DFT results

Q: What does r2SCAN give for silicon(IV) oxide in C2, monoclinic?
A: The rigidity modulus is 24 GPa and the elastic modulus is 49 GPa.
Experiment gives SiO2 (amorphous, fused quartz) a shear modulus of 31.2 GPa (298 K). Experiment gives SiO2 (amorphous, silica glass) a Young's modulus of 69 GPa (fibre).

Task: estimate the r²SCAN+U result for vanadium(III) oxyfluoride in I4/m, tetragonal.
Answer: bulk modulus B 98 GPa

Task: estimate the r2SCAN result for Cd6Si5Sb12 in I-43m, cubic.
Answer: formation energy 0.1 eV per atom

Q: What does Boltzmann equation in r²SCAN give for RbGe3As3 in Pnma, orthorhombic (temperature: 300)?
A: The BTE-calculated mean phonon thermal conductivity κph at 300 K using the r²SCAN functional is 2.13 W/m-K, the smallest principal value of the lattice thermal conductivity tensor at 300 K from the Boltzmann transport equation with r²SCAN is 0.44 W/m-K, the anisotropy factor κ_lat(max)/κ_lat(min) at T = 300 K from the BTE with the r2SCAN meta-GGA is 11.16, the mean fractional phonon linewidth at T = 300 K from r²SCAN Boltzmann transport calculations is 1.48 % and the fractional contribution of intermode tunnelling to κph at T = 300 K from the phonon Boltzmann equation in r2SCAN is 3.72 %.

Task: estimate the r²SCAN+U result for Pb2CoMnO6 in R3, rhombohedral.
Answer: electron effective mass for density of states calculations 0.82 m_e, hole density-of-states effective mass 6.60 m_e, minimum CB to CB+1 separation ΔE_min around the CBM 1.83 eV, lightest principal electron mass 0.93 m_e, heaviest principal electron mass 3.00 m_e and energy of the lowest opposite-spin conduction state above the conduction band minimum 0.22 eV

Task: estimate the r²SCANh result for Pb4La4Ti7O24 in I4/mmm, tetragonal (remark: without LO-TO splitting).
Answer: top zone-centre optical mode 907 cm^-1

Task: estimate the HSE06 result for Na2CaCrRe2B9P15 in Cm, monoclinic.
Answer: atomic volume 14 Å^3/atom

Q: What does r2SCAN give for half-Heusler HfPtGe in F-43m, cubic?
A: The ρ is 12.87 g/cm^3, the decomposition energy (negative if stable) is -245 meV/atom and the cohesive energy is 6.41 eV per atom.

Q: What does r2SCAN give for rock-salt thorium monophosphide?
A: The charge-current spin polarization Pj (majority spin positive) is 0.00 %, the lowest intraband plasma frequency over all polarization directions is 5.68 eV, the ħω_p (largest principal component) is 5.68 eV, the ρλ product is 11.4 10⁻¹⁶ Ω m², the ρλ along the best axis is 11.4 10⁻¹⁶ Ω m² and the ρ0λ along the worst transport axis is 11.4 10⁻¹⁶ Ω m².

Q: What does r2SCAN give for Mg3Ge2 in R-3c, rhombohedral?
A: The bulk modulus B is 59 GPa.

Q: What does r2SCAN give for rhodium monotelluride in R-3m, rhombohedral?
A: The hyperbolic window width ΔE is 0.00 eV, the CIE 1976 a,b chroma is 3, the lightness in CIE L*a*b* colour space is 83, the a* is -2, the b* (yellowness/blueness) is 3 and the lowest of the three principal plasma energies is 3.40 eV.

Q: What does r2SCAN give for the Li4CuGa2(11-20) surface in R-3m, rhombohedral?
A: The E_vac − EF is 3.9 eV.